First-principles data

VASP (PBEsol) gives phosphorus-doped ZnTe containing 3 mol% MgTe, with a dopant concentration of 10^18 cm⁻³, after growth in 10^−1 bar of hydrogen at 500 °C and anion share 0.25 followed by annealing at 450 °C (remark: an upper limit) a log10 of the compensating charge per cm³ of 12.
HSE (33% exact exchange) defect energies in mass action predicts that GaAs grown in a hydrogen ambient (10^−1 bar, 500 °C, anion share 0.5) with Mg at a doping level of 10^16.4 cm⁻³ and given a post-growth anneal at 400 °C (remark: an upper limit) has a log10 of the compensating charge per cm³ of 12.
HSE (25% exact exchange in Si, 33% in Ge) defect energies in mass action gives Si:Ga ([Ga] = 10^18.4 cm⁻³) grown at 850 °C (remark: an upper limit) a log10 of the compensating charge per cm³ of 12.
VASP (PBEsol) gives Ta-doped WSe2 (10^20.7 cm⁻³) grown at 900 °C with an anion share of 0.5 (remark: an upper limit) a log10 of the compensating charge per cm³ of 12.
HSE (33% exact exchange) defect energies in mass action gives Na-doped SnS (10^18.2 cm⁻³) grown at 275 °C with an anion share of 1 (remark: an upper limit) a log10 of the compensating charge per cm³ of 12.
Our DFT code (r²SCAN) gives ZnTe grown in a hydrogen ambient (10^−1 bar, 250 °C, anion share 0.23) with As at a doping level of 10^18.2 cm⁻³ and given a post-growth anneal at 250 °C (remark: an upper limit) a log10 of the compensating charge per cm³ of 12.
HSE (25% exact exchange in Si, 33% in Ge) defect energies with mass action predicts that Ge, doped with 10^19.95 cm⁻³ Ga, grown at 600 °C (remark: an upper limit) has a log10 of the compensating charge per cm³ of 12.
HSE (25% exact exchange, 33% in cubic BN) defect energies in mass action gives Be-doped BAs (10^18.6 cm⁻³) grown at 900 °C with an anion share of 0.4 (remark: an upper limit) a log10 of the compensating charge per cm³ of 12.
HSE06 defect energies in mass action gives WS2, doped with 10^18 cm⁻³ Nb, grown at 900 °C with anion share 0.65 (remark: an upper limit) a log10 of the compensating charge per cm³ of 12.
VASP (PBEsol) gives a solid solution of 30 mol% GaP in GaAs, Be-doped at a level of 10^16.6 cm⁻³, after growth at 720 °C with anion share 0.4 (remark: an upper limit) a log10 of the compensating charge per cm³ of 12.
Our DFT code (r²SCAN) gives MoSe2, doped with 10^20.6 cm⁻³ Nb, grown at 900 °C with anion share 0.8 (remark: an upper limit) a log10 of the compensating charge per cm³ of 12.
Our DFT code (r²SCAN) predicts that Na-doped Cu2O (10^18 cm⁻³) grown at 750 °C with an anion share of 0.8 has a log10 of the compensating charge per cm³ of 15.15.
Our DFT code (r²SCAN) predicts that P/S co-doped ZnTe (P: 10^17.5 cm⁻³, S: 10^17.5 cm⁻³, growth temperature: 500 °C, anion share: 0.5) (remark: an upper limit) has a log10 of the compensating charge per cm³ of 12.
HSE (33% exact exchange) defect energies in mass action gives Li-doped CuI (10^16 cm⁻³) grown at 225 °C with an anion share of 0.7 (remark: an upper limit) a log10 of the compensating charge per cm³ of 12.
Our DFT code (r²SCAN) gives Be-doped cubic BN (10^18.55 cm⁻³) grown at 1700 °C with an anion share of 1 (remark: an upper limit) a log10 of the compensating charge per cm³ of 12.
HSE06 defect energies with mass action gives niobium-doped WS2 containing 25 mol% MoS2, with a dopant concentration of 10^20.62 cm⁻³, after growth in 10^−4 bar of hydrogen at 1000 °C and anion share 1 followed by annealing at 675 °C (remark: hydrogen from H2 or its compound with the anion, whichever gives it the lower chemical potential; an upper limit) a log10 of the compensating charge per cm³ of 12.